Simulation summary

formula; case; theory; remark; infrared intensity (per cell, field normal to the surface) [km/mol]
Si(100)-(2×1) surface made up of H–Si–Si–OH dimers with all OH groups on one side of the row; "band of the wag of CH2 bonded to C and N (mixed with the umbrella of CH3 bonded to C; 3 modes per cell) at the reacting site after the step O-H* + Hf(NEtMe)4 → O-Hf(NEtMe)3* + HNEtMe, computational cell 1.2 nm² in area"; DFT-PBEsol; "not checked against measurements; the product may have lower forms"; 4.6